{"compound": "gaseous Ru(CO)3(PMe3)", "system": "name: tricarbonyl(trimethylphosphine)ruthenium", "method": "ωB97M-V//ωB97X-D3(BJ)", "share of the attached electron's orbital in the relaxed anion not accounted for by the isolated atoms' occupied shells [%]": 4, "RMS radius of the excess-electron orbital in the relaxed anion [Å]": 2.1}